According to r2SCAN, a (11-20) slab of Ga2AlAsSb2 in P3m1, no. 156 (8.5 Å thick) has a surface energy of 0.57 J/m².

According to PBEsol, the (10-10) surface of TaSiC2 in P63mc (8.3 Å film) has a surface energy of 1.83 J/m².

At the PBE level, a (1 0 0) slab of CdHg4Te5 in I-4m2, no. 119 (9.4 Å thick) shows a surface energy of 0.13 J/m².

According to rSCAN, a (1 0 0) slab of NbWSi4 in C2/m, no. 12 (16.1 Å thick) (remark: doubtful: it includes the strain energy of another functional's geometry) has a surface energy of 2.10 J/m².

According to MACE-MPA-0 (machine-learned potential), the (010) surface of HfTiO4 in P21/c (9.5 Å film) has a surface energy of 0.81 J/m².

According to PET-OMat-S (machine-learned potential), a (1 1 0) slab of AlGaAs2 in P4/mmm, no. 123 (8.0 Å thick) has a surface energy of 0.41 J/m².

At the MS2 level, a (1 0 0) slab of HfSnO4 in Cmmm, no. 65 (16.9 Å thick) (remark: doubtful: it includes the strain energy of another functional's geometry) shows a surface energy of 1.16 J/m².

According to PBEsol, the (110) surface of BC2N in P2221 (12.8 Å film) has a surface energy of 3.41 J/m².

At the LAK level, a (0 0 1) slab of ScInN2 in I41/amd, no. 141 (6.8 Å thick) (remark: doubtful: it includes the strain energy of another functional's geometry) shows a surface energy of 0.98 J/m².

According to MACE-MPA-0 (machine-learned potential), a (0001) slab of hcp gadolinium in P63/mmc, no. 194 (8.7 Å thick) has a surface energy of 0.80 J/m².

According to PBEsol, a (1 1 1) slab of Mg3Cd in Pm-3m, no. 221 (7.6 Å thick) has a surface energy of 0.64 J/m².

According to PBE, a (1 0 0) slab of PtNiSi2 in Pmn21, no. 31 (5.3 Å thick) has a surface energy of 1.55 J/m².

According to r2SCAN, the (010) surface of Ti3Cu2Al in Pmmn (4.2 Å film) (remark: doubtful: it includes the strain energy of another functional's geometry) has a surface energy of 2.17 J/m².

According to PET-OMat-S (machine-learned potential), the (111) surface of fluorite-type CoSi2 in Fm-3m (18.6 Å film) has a surface energy of 1.27 J/m².

According to PET-OMat-S+D3(BJ) (machine-learned potential), the (010) surface of TaVO5 in P21/m (7.4 Å film) has a surface energy of 0.73 J/m².

According to PBEsol, a (0 1 0) slab of InGaPAs in Pm, no. 6 (10.2 Å thick) has a surface energy of 0.65 J/m².

At the AM05 level, a (1 1 0) slab of SrCa in P4/mmm, no. 123 (8.6 Å thick) shows a surface energy of 0.42 J/m².

According to r2SCAN, a (1 0 0) slab of Sc5InN6 in C2/m, no. 12 (4.8 Å thick) has a surface energy of 3.30 J/m².

At the MACE-MPA-0 (machine-learned potential) level, a (1 0 0) slab of MgZn4O5 in I-4, no. 82 (7.2 Å thick) shows a surface energy of 1.66 J/m².

At the PBEsol level, a (11-20) slab of silver in R-3m, no. 166 (5.7 Å thick) shows a surface energy of 1.19 J/m². Experimentally, Ag (Fm-3m) has a mean surface energy of 1.14 J/m² (crystal-vapour).

According to revPBE, a (11-20) slab of wurtzite gallium phosphide (9.7 Å thick) has a surface energy of 0.55 J/m². When GaP (zinc-blende, F-43m) is measured, the surface energy is 1.9 J/m² ((110) face).

According to PBE, the (110) surface of AgNiCuAl in P4mm (6.2 Å film) (remark: doubtful: it includes the strain energy of another functional's geometry) has a surface energy of 1.40 J/m².

According to PBE, the (0001) surface of alpha-Ga2O3 in R-3c (9.1 Å film) has a surface energy of 0.89 J/m².

According to r2SCAN, a (1 1 0) slab of strontium hexaboride in Pm-3m, no. 221 (11.8 Å thick) has a surface energy of 3.04 J/m².